First-principles data

r²SCAN run on GaIr2SiSr (P4/nmm) finished: mean Bader charge (Sr) = 1.39 e, mean Bader charge (Ir) = -1.45 e, mean Bader charge (Ga) = 0.47 e, mean Bader charge (Si) = 1.04 e
r²SCAN run on PdScZr2 (I4/mmm) finished: unscreened plasma energy of free electrons = 3.56 eV, least unscreened plasma energy over polarisations = 2.79 eV, lowest plasmon = 14.29 eV, plasmonic quality −ε1/ε2 at 633 nm = 0.45, sunlight absorbed by an opaque piece = 37 %, daylight through a 10 nm film = 25 %
r²SCAN+rVV10 run on C18H30Br2N6O8 (P-1) finished: nearest neighbours (H–O) = 0.98 Å, nearest neighbours (H–N) = 1.02 Å, nearest neighbours (C–H) = 1.08 Å, nearest neighbours (C–O) = 1.23 Å, nearest neighbours (C–N) = 1.35 Å, nearest neighbours (C–C) = 1.37 Å
r²SCAN run on CoP2 (Pnnm) finished: field gradient Vzz (Co) = -3.69 ×10²¹ V/m², field gradient's asymmetry (Co) = 0.89, quadrupole coupling size (Co) = 37.5 MHz, highest NQR line (Co) = 7.35 MHz, field gradient Vzz (P) = -6.19 ×10²¹ V/m², field gradient's asymmetry (P) = 0.46
r²SCAN+rVV10 run on C14H17N3O5 (P-1) finished: nearest neighbours (H–O) = 0.99 Å, nearest neighbours (H–N) = 1.01 Å, nearest neighbours (C–H) = 1.08 Å, nearest neighbours (C–O) = 1.22 Å, nearest neighbours (C–N) = 1.33 Å, nearest neighbours (C–C) = 1.36 Å
r²SCAN run on HfO6SbY (P-31c) finished: nearest neighbours (Sb–O) = 1.99 Å, nearest neighbours (Hf–O) = 2.09 Å, nearest neighbours (Y–O) = 2.31 Å
r²SCAN run on Cu5Pt3 (C2/m) finished: resistivity times mean free path along worst axis = 10.7 ×10⁻¹⁶ Ω m²
r²SCAN run on CoGa5Y3 (P-62m) finished: volume = 19 Å³ per atom
HSE06 run on B2CoCu2O6 (P21/c) finished: calculated band gap = 3.1 eV
r²SCAN run on Ag4Al3Sr2 (Fmmm) finished: field gradient Vzz (Sr) = 1.84 ×10²¹ V/m², field gradient's asymmetry (Sr) = 0.49, quadrupole coupling size (Sr) = 13.6 MHz, highest NQR line (Sr) = 2.22 MHz, field gradient Vzz (Ag) = -5.54 ×10²¹ V/m², field gradient's asymmetry (Ag) = 0.86
r²SCAN run on Pd3SnSr3 (Cmcm) finished: mean Bader basin volume (Sr) = 20.8 Å³, mean Bader basin volume (Pd) = 30.0 Å³, mean Bader basin volume (Sn) = 32.2 Å³
r²SCAN run on AuGa3Na (I4mm) finished: wavelength (dip in reflectance) = 440 nm, reflectance (dip in reflectance) = 54 %
r²SCAN+rVV10 run on C15H12ClN3O5 (P21) finished: hole mass (along a) = 1.6 m_e
HSE06 run on Ni2Se8Ta11 (Pnnm) finished: calculated band gap = 0.0 eV
r²SCAN run on AuCu6Ge2 (P-62m) finished: energy of formation = 0.1 eV per atom
r²SCAN run on AuCaSnZn2 (I4mm) finished: states at Fermi level with spin-orbit coupling = 0.38 per eV per atom
r²SCAN run on CuGe2Mg2Ni (Ibam) finished: energy of formation = -0.3 eV per atom
r²SCAN run on BCo2Ga2La (P4/mmm) finished: mean Bader basin volume (La) = 21.1 Å³, mean Bader basin volume (Co) = 12.8 Å³, mean Bader basin volume (Ga) = 17.0 Å³, mean Bader basin volume (B) = 10.0 Å³
r²SCAN run on In6Pd4Sr (P-6m2) finished: mean Bader basin volume (Sr) = 20.1 Å³, mean Bader basin volume (Pd) = 21.8 Å³, mean Bader basin volume (In) = 20.9 Å³
r²SCAN+rVV10 run on Se6Ta2Ti (C2/m) finished: permittivity at 633 nm (ε1) = 0.04, permittivity at 633 nm (ε2) = 5.3
r²SCAN run on LaTaON2 (Pmc21) finished: bulk over shear modulus = 1.79, longitudinal sound speed = 5.87 km/s, transverse sound speed = 3.32 km/s, mean sound speed = 3.70 km/s, Debye temperature = 464 K, minimum lattice thermal conductivity = 1.2 W/(m K)
r²SCAN run on tricopper silicide (P63/mmc) finished: density = 7.29 g/cm³
r²SCAN shifted to the HSE06 gap run on Al4O11Y4 (Pm) finished: refractive index at long wavelengths = 2.10, electronic permittivity = 4.42, refractive index at 589 nm = 2.21, birefringence at long wavelengths = 0.106, birefringence at 589 nm = 0.195, Abbe number = 9.9
r²SCAN run on KSrNb2O6F (Immm) finished: energy above hull = 1 meV/atom, cohesive energy = 6.16 eV/atom, density = 4.27 g/cm³
r²SCAN run on RhSc8 (I4/mmm) finished: electrons per atom (filled shells, Sc 3d) = 1.9, band centre from the Fermi level (filled shells, Sc 3d) = -1.07 eV, electrons per atom (filled shells, Rh 4d) = 8.4, band centre from the Fermi level (filled shells, Rh 4d) = -2.75 eV
r²SCAN run on In4LaMg6 (P-6m2) finished: mean Bader charge (La) = 1.38 e, mean Bader charge (Mg) = 1.40 e, mean Bader charge (In) = -2.45 e
r²SCAN+rVV10 shifted to the HSE06 gap run on C16H14K2N6O5 (C2) finished: onset of direct absorption at 1 per μm = 4.35 eV, calculated onset above band gap = 0.25 eV, onset of direct absorption at 10 per μm = 4.35 eV, direct absorption at 589 nm = 0.00 per μm, efficiency of an ideal solar cell 0.5 μm thick by direct absorption = 0.0 %
r²SCAN run on InSrZn (P-6m2) finished: mean Bader basin volume (Sr) = 20.6 Å³, mean Bader basin volume (Zn) = 26.7 Å³, mean Bader basin volume (In) = 34.9 Å³
r²SCAN+rVV10 run on C8H6O6Pb (P-1) finished: elastic constant (C11) = 30.0 GPa, elastic constant (C12) = 19.2 GPa, elastic constant (C13) = 15.5 GPa, elastic constant (C22) = 80.5 GPa, elastic constant (C23) = 32.2 GPa, elastic constant (C33) = 106 GPa
r²SCAN run on CaNi3Si2 (C2/m) finished: calculated band gap = 0.0 eV
r²SCAN+rVV10 run on C10H12N4O (P2/c) finished: bulk modulus = 13 GPa
r²SCAN run on MgY3Zn4 (R-3m) finished: calculated band gap = 0.0 eV